monoclinic Sr2CaSnSe4 [P2/m, No. 10]; r²SCAN+rVV10; shear modulus 30.4 GPa; Young's modulus 75.9 GPa; Poisson ratio 0.25; density 4.72 g/cm³; hydrostatic bulk modulus 50.3 GPa; universal anisotropy index 1.0
orthorhombic YbNiAl2 [Cmcm, No. 63]; DFT-r2SCAN; shear modulus 50.9 GPa; Young's modulus 126 GPa; Poisson ratio 0.23; density 6.75 g/cm³; hydrostatic bulk modulus 75.6 GPa; universal anisotropy index 0.77
hexagonal Y3PtAg2In3 [P-62m, No. 189]; DFT-r2SCAN; shear modulus 38.9 GPa; Young's modulus 102 GPa; Poisson ratio 0.31; density 8.30 g/cm³; hydrostatic bulk modulus 86.2 GPa; universal anisotropy index 1.1
orthorhombic lithium superoxide [Pbca, No. 61]; DFT-r2SCAN; shear modulus 27.5 GPa; Young's modulus 71.2 GPa; Poisson ratio 0.29; density 2.29 g/cm³; hydrostatic bulk modulus 56.9 GPa; universal anisotropy index 1.9